Simulation summary

* HfZrO4 (space group Pc), Y on Zr's site next to interstitial H, polar orthorhombic phase, Hf and Zr in alternate (001) planes, charge +1, spin 1/2, about C1 symmetry: PBEsol on HSE06 geometries (remark: a lower, rearranged state exists) total hydrogen spin population 0.00 electrons, total hafnium spin population -0.02 electrons, total oxygen spin population 1.03 electrons, total yttrium spin population 0.00 electrons, total zirconium spin population -0.01 electrons
* zircon-type ZrSiO4, substitutional lanthanum on the zirconium site adjacent to a hydrogen interstitial defect, charge state -1, total spin 1/2, approximate point group C1: r2SCAN on HSE06 geometries (remark: this charge is never the stable one) total hydrogen spin population 0.01 electrons, total lanthanum spin population 0.00 electrons, total oxygen spin population 0.20 electrons, total silicon spin population 0.02 electrons, total zirconium spin population 0.76 electrons